Calculated properties

According to DFT (r2SCAN), Gaᵢ diffusion in diamond (C) (path: the lowest for long-range travel along one line, charge +1) (remark: a rival form or path lies close; it may have changed its form; this method missed its lab check) has a migration energy at -2% biaxial strain in the (001) plane for the most favorable orientation of 3.819 eV.